| formula | symmetry | system | functional | remark | result | experiment |
|---|---|---|---|---|---|---|
| In2O2BrI | #99 | - | MACE-MPA-0+D3(BJ) (machine-learned potential) | - | lowest zone-center optical phonon frequency (negative if imaginary) -43.85 cm-1 | - |
| cubic ZrO2 | Fm-3m | - | DFT-LDA | - | crystallographic density Dx 6.417 g/cm³; average nearest-neighbor distance ⟨dNN⟩ 2.180 Å; unit cell dimension a 5.034 Å; average distance from the Zr site to its 8 nearest neighbors 2.180 Å | density 5.89 g/cm³ (cubic, single crystal, synthetic gem cubic zirconia), a = 5.08 Å (fluorite) |
| MnCoLi6N4 | #23 | -0.75% isotropic strain within the (001) plane | WC | doubtful | cell volume per atom 9 Å³/atom | - |
| MgCd4Se2Te3 | I-4m2 | - | PET-MAD-S 1.6 (machine-learned potential) | - | K0 41 GPa | - |
| Zn3CuNi2 | #123 | +1% isotropic strain within the (110) plane | DFT (PBEsol) | - | unit cell dimension a 2.671 Å; length of lattice vector c 10.01 Å; crystallographic density Dx 8.774 g/cm³; average nearest-neighbor distance ⟨dNN⟩ 2.489 Å; shortest center-to-vertex distance in the Cu coordination polyhedron 2.566 Å; distance from copper to the furthest atom in its first coordination sphere 2.671 Å | - |
| Co2IrSi6 | #164 | - | DFT (r2SCAN) | - | ΔEf -0.4 eV/atom | - |
| LaLi3PSb | #156 | - | DFT (PBE) | - | crystallographic density Dx 4.226 g/cm³; average nearest-neighbor distance ⟨dNN⟩ 2.718 Å; unit cell dimension a 4.441 Å; length of lattice vector c 7.188 Å; average distance from the Sb site to its 10 nearest neighbors 2.986 Å | - |
| KH | #225 | - | DFT (PBE) | - | ε(0) 8 | - |
| SnGeO4 | #31 | -2.4% (001) biaxial strain, out-of-plane dimension fixed | PET-OMat-S (machine-learned potential) | - | strain energy 19.25 meV atom⁻¹; half-trace of the in-plane stress tensor (compression negative) -12.02 GPa | - |
| Cd3Se4 | C2/m | - | MACE-MPA-0 (machine-learned potential) | - | lowest zone-center optical phonon frequency (negative if imaginary) 31.36 cm-1 | - |
| rutile GeO2 | P42/mnm | at 5 GPa | hybrid DFT (HSE06) | - | calculated direct band gap 3.822 eV | GeO2 (rutile, P42/mnm) at ambient pressure: band gap 4.68 eV |
| NbAlO4 | #115 | at 10 GPa | DFT-LDA | doubtful | CBM effective mass 0.70 m_0 | - |